crystal  system  theory  remark  result
amorphous SiOCN with 11% H (modelled as Si40O40N18C10H14)  reaction Si-C + HCl → Si-Cl + H-C of one molecule with one Si-C bond, at one 2.02 Å bond picked as typical, with the attacked Si bonded to 2 O and 2 C, and the leaving C to 4 Si at angles of 100°, 110° and 122° to the bond, with the molecule beside it, before it reacts  r2SCAN+rVV10  the glass is a bond-switching model  leaving-group distance d(Si–C_lg) at the attacked Si 2.00 angstrom; distance between the attacked Si and the Cl of the molecule 3.87 angstrom; Cl(molecule)–H(transferred) distance 1.39 angstrom; d(C_leaving–H_transferred) 3.75 angstrom
a-SiC:H with 42 at.% H (modeled as Si₄₀C₄₄H₆₀)  reaction Si-CH3 + CH3OH → Si-OCH3 + CH4 of one molecule with one Si-CH3 bond, at one 1.89 Å bond picked for a low product, with the attacked Si bonded to 4 C, and the leaving C to 3 H and 1 Si at angles of 104°, 109° and 122° to the bond, with the molecule beside it, before it reacts  r2SCAN+rVV10  the glass is a bond-switching model  leaving-group distance d(Si–C_lg) at the attacked Si 1.89 angstrom; distance between the attacked Si and the O of the molecule 5.97 angstrom; O(molecule)–H(transferred) distance 0.97 angstrom; d(C_leaving–H_transferred) 5.28 angstrom